Calculated properties

According to LDA, Cd2Zn2STe3 [No. 160] (remark: doubtful: it includes the strain energy of another functional's geometry) has an energy of formation of -0.36 eV/atom.